DFT results

crystal  symmetry  case  functional  remark  result  lab value
keatite (silica)  -  Se-for-O substitution (Se_{O}) (site 1 of 3), 1 out of 24  DFT (LDA)  -  calculated widest gap near the Fermi level 3.927 eV; calculated gap between filled and empty levels 3.927 eV  undoped SiO2 (quartz, P3121): band gap 9.0 eV (approximate)
HfSe4Te  C2/m, monoclinic  neutral vacant Te site (Va_{Te}), calculated in a cell of 36 atoms  DFT-PBEsol  doubtful: the cell, or its vacuum, may be too small for this result  calculated widest gap near the Fermi level 0.680 eV; calculated gap between filled and empty levels 0.680 eV  -
baddeleyite-type titanium dioxide  P2_1/c, monoclinic  Y-for-Ti substitution (Y_{Ti}), doped with 25% yttrium  DFT-HSE06  doubtful  calculated widest gap near the Fermi level 2.433 eV  undoped TiO2 (phase not stated): band gap 3.2 eV (bulk)
In2Ge2O7  I41/amd  Bi substituting for In, 1 in 8  DSH  -  calculated widest gap near the Fermi level 3.619 eV; calculated gap between filled and empty levels 3.619 eV  undoped In2Ge2O7 (C2/m): band gap 4.43 eV
GaAlAsSb  P-4m2  P substituting for As, 1 in 8  DFT-HSE06  -  calculated widest gap near the Fermi level 1.188 eV; calculated gap between filled and empty levels 1.188 eV  -
Cd2Hg3Zn3S8  P-4  Mg substituting for Zn (site 1 of 2), 1 in 6  DFT-HSE06  -  calculated widest gap near the Fermi level 1.812 eV; calculated gap between filled and empty levels 1.812 eV  -
As3Ga7P3Sb  Imm2, orthorhombic  Si-for-As substitution (Si_{As}) (site 2 of 3), 1 out of 6  BEEF-vdW  -  calculated widest gap near the Fermi level 0.543 eV; calculated gap between filled and empty levels 0.000 eV  -
Cl6SnSrTl2  R3, rhombohedral  Se-for-Cl substitution (Se_{Cl}) (site 2 of 2), 1 out of 18  DFT-r2SCAN  -  calculated widest gap near the Fermi level 2.416 eV; calculated gap between filled and empty levels 0.596 eV  -
Cl4FePd  I-4, tetragonal  Cr-for-Fe substitution (Cr_{Fe}), 1 out of 4  DFT-HSE06  -  calculated widest gap near the Fermi level 1.388 eV; calculated gap between filled and empty levels 1.388 eV; net spin moment of the cell 14 μB; largest spin moment on one atom 3.971 μB  -
AgHg2InS4  I-42m  -  r²SCAN0  -  calculated widest gap near the Fermi level 1.659 eV; calculated gap between filled and empty levels 1.659 eV  -
palmierite-type Ba3Nb2O8  -  Ca-for-Ba substitution (Ca_{Ba}) (6-fold site), 1 out of 12  DFT-HSE06  -  calculated widest gap near the Fermi level 5.968 eV; calculated gap between filled and empty levels 5.968 eV  -
Hf4S10Ti  P-3m1, trigonal  neutral vacant S site (Va_{S}) (site 2 of 5), calculated in a cell of 45 atoms  HSE06+D3(BJ)  doubtful  calculated widest gap near the Fermi level 1.073 eV  -